{"compound": "PdPtSe4O10", "space_group": "P-1", "method": "LDA", "remark": "doubtful: it includes the strain energy of another functional's geometry", "energy of mixing from PtSe2O5 and PdSe2O5 in the C2/c structure [meV/atom]": -0.757}